First-principles data

* α-cristobalite SiO$_2$ (101) with silanol number α$_{OH}$ = 4.9 nm⁻² (single silanols), Si atom (in a molecule with no bond to the surface; bonded to 2 N and 2 C) of intact adsorbed SiMe2(NMe2)2, adsorption density 0.61 nm⁻²: PBEsol ΔSCF on r²SCAN+rVV10 geometries (remark: its lab check passed, but had no case like this) Si 2p3/2 core ionization energy (relative to the vacuum level of the surface with no adsorbate, calibrated using one experimental peak) 106.40 eV, Si 2p3/2 relative binding energy (substrate line set to zero) -2.00 eV
* uncovered TiN(100) compared with amorphous SiO$_2$ having an OH density of 4.1 nm⁻², initial uptake of RuO4 after the inhibitor pivalic acid (100 Pa; a full layer wherever it stays), at 10 Pa precursor: transition-state theory on optB88-vdW//r²SCAN+rVV10 (no better than guessing on published processes) (remark: r2SCAN+rVV10 missed its lab check on sticking probabilities; first steps on ideal surfaces, not a film's selectivity; one patch of a glass that a learned potential made; the slab has a lower form; this approach missed its lab check on selectivity; uptake on TiN(100) is rough) log₁₀ of the uptake-rate ratio of TiN(100) to SiO$_2$ at 250 °C 1.9
* zinc-blende ZnS [F-43m], vacancy of S next to a vacancy of S, in its lowest form at each charge: DFT-r2SCAN (remark: not checked against measurements) minimum eigenvalue of the elastic dipole tensor P(q = +2), electron chemical potential at the VBM (positive for a defect that expands the host) -2.6 eV, second-largest principal value of the elastic dipole tensor P$_{ij}$ at q = +2 with the Fermi level at the valence band edge (positive sign for expansion) 3.0 eV, maximum eigenvalue of the elastic dipole tensor P$_{ij}$ for q = +2 and E$_F$ = E$_{VBM}$ (positive = expansive) 5.5 eV
* P42/nmc-phase Hf$_{0.5}$Zr$_{0.5}$O$_2$ whose cation sites are 6.25% Al and whose O sites are 1.56% vacant, the vacancies compensating the dopant, in-plane cell vectors of the polar phase's (001) plane scaled by -1% biaxial strain, own orientation of lowest energy, one special quasi-random Hf$_{15}$Zr$_{15}$Al$_2$O$_{63}$ cell: r²SCAN+rVV10 cell volume per cation 32.70 Å³, mean in-plane stress (tensile positive) -4.0 GPa
* the reaction CHC(O)O* → CHCO* + O* on Cu(111): optB88-vdW//rev-vdW-DF2 (remark: not checked against measurements) energy of reaction with all species adsorbed separately -0.04 eV
* Si(100)-(2×1) passivated with one H per dimer atom (two per dimer), etch step (*Si)2(*SiH)SiH + HF(g) → (*Si)2SiHF + *SiH2 (HF breaking the Si-Si dimer bond), periodic surface cell, 1.18 nm² in area: transition-state theory on ωB97M-V//r²SCAN+rVV10 with a CCSD(T) cluster correction (remark: r2SCAN+rVV10 missed its lab check on barriers) log10 r (r in s⁻¹ per free site) from the gas phase at 1 Torr, 25 °C -23.8, log10 r (r in s⁻¹ per free site) from the gas phase at 1 Torr, 250 °C -12.1, log10 r (r in s⁻¹ per free site) from the gas phase at 1 Torr, 600 °C -5.8, log10 of the surface reaction rate constant in s⁻¹ at 25 °C, from the adsorbed state -17.4, log10 of the surface reaction rate constant in s⁻¹ at 250 °C, from the adsorbed state -4.7
* LaF$_3$(0001) facet, reaction La* + 3 F* + HCOOH(g) → La vacancy + LaF2(HCOO)(g) + HF(g) at a top La atom (originally bonded to 9 F), periodic surface cell, 1.33 nm² in area: rev-vdW-DF2//r²SCAN+rVV10 (remark: r2SCAN+rVV10 missed its lab check on which materials etch) ΔE$_{rxn}$ per atom removed (overall reaction) 5.19 eV
* wurtzite AlN with Be on 8.33% of the cation sites and Hf on 8.33% of the cation sites, stress-free, one quasi-random Al40Be4Hf4N48 cell: r²SCAN+rVV10 calculated density 4.118 g/cc, effective polar phonon frequency perpendicular to c 635 cm⁻¹, effective polar phonon frequency parallel to c 474 cm⁻¹
* Sb substituting for Si at the coincidence interface of Si-terminated CoSi2(111) with N-terminated WC-type TaN(0001), one solute atom per 0.86 nm², matched at 7:12 surface cells, rotated by 10.9°, TaN strained by -2.2% and -2.2%: DFT-PBEsol (remark: the same calculation in r2SCAN missed its lab check; an idealized interface, with no sites tried inside the TaN; a lower structure may exist; the clean interface may be only metastable; the conductor would break within itself first; the fracture surfaces are metastable) Rice-Wang embrittlement energy per solute atom, signed negative for embrittlers and positive for cohesion enhancers, solute ending up on the TaN fracture surface -0.27 eV
* CrB-type WB, relaxed using the r2SCAN functional, c the shortest axis and b the longest: LAK + Boltzmann transport with a constant mean free path (remark: not checked against measurements) transverse Lorentz-force magnetoresistance Δρ/ρ (mean over three axes, B × MFP = 100 T nm) 0.82 %, transverse Lorentz-force magnetoresistance Δρ/ρ (mean over three axes, B × MFP = 1000 T nm) 25 %, longitudinal orbital MR ratio [ρ(B) − ρ(0)]/ρ(0) at Bℓ = 100 T nm, three-axis mean 0.45 %, longitudinal orbital MR ratio [ρ(B) − ρ(0)]/ρ(0) at Bℓ = 1000 T nm, three-axis mean 14 %
* I atom transfer from adsorbed SiHI$_3$ to the Si-terminated CoSi$_2$(111) surface, leaving SiHI$_2$*: rev-vdW-DF2 (remark: this method missed its lab check) barrier height from the adsorbed reactant to the transition state 0.37 eV, transition-state energy relative to the gas-phase reactant -0.29 eV
* an isolated pair of neutral Sb and Bi atoms, lowest electronic state found, classical scattering by the repulsive part of the potential, by centre-of-mass energy: scalar-relativistic LDA (remark: not checked against measurements) elastic momentum-transfer cross section Q$_m$ at 100 eV 6.02 Å², elastic momentum-transfer cross section Q$_m$ at 300 eV 3.99 Å², elastic momentum-transfer cross section Q$_m$ at 1000 eV 2.34 Å², elastic momentum-transfer cross section Q$_m$ at 3000 eV 1.30 Å²
* perovskite SrTiO$_3$ supercell of 4 formula units with 1 Sr replaced by La and another 1 by Li, lowest-energy configuration found, relaxed to zero stress, space group Cm: DFT-PBEsol (remark: not checked against measurements) frequency of the lowest optical mode at Γ in the 20-atom cell without LO-TO splitting 60 cm⁻¹, ω$_{max}$(Γ) (optical modes, 20-atom cell, no LO-TO splitting) 822 cm⁻¹
* Al [Fm-3m], Ge on Al's site at the coherent twin boundary on (111): PBEsol on rescaled r²SCAN geometries (VASP) (remark: not checked against measurements) segregation energy at the site closest to the fault plane (negative = bound) -0.054 eV
* amorphous Al$_2$O$_3$/amorphous InGaZn$_4$O$_7$ heterostructure, O vacancy with added 2 H (charge +2; 1.4 Å into the amorphous Al2O3 from the interface; nearest its centre are Al at 1.3 Å, O at 1.4 Å and O at 1.5 Å) in a stack: PBEsol on HSE06 geometries (remark: atoms' shifts narrowly missed their lab check; one small model of the interface; includes a wider rearrangement of the stack) initial-state Ga 2p XPS shift produced by the defect at a single atomic site 3.1 Å from its center -0.06 eV, initial-state Zn 2p XPS shift produced by the defect at a single atomic site 3.2 Å from its center 0.80 eV, initial-state Al 2p XPS shift produced by the defect at a single atomic site 3.4 Å from its center 0.83 eV, initial-state O 1s XPS shift produced by the defect at a single atomic site 3.5 Å from its center -0.07 eV, initial-state O 1s XPS shift produced by the defect at a single atomic site 3.6 Å from its center 2.09 eV, initial-state O 1s XPS shift produced by the defect at a single atomic site 3.7 Å from its center 0.56 eV
* Cl_O defect in a-In-Ga-Zn-O with a cation ratio of In:Ga:Zn = 1:3:6, fourfold O site in the pristine host, with Ga at 1.84 Å and Zn at 1.99, 2.01 and 2.07 Å: HSE06 (relaxed in HSE06) (remark: a learned potential made the glass; not checked against measurements; one site in one model) (1+/1−) thermodynamic transition level below the conduction band edge -0.60 eV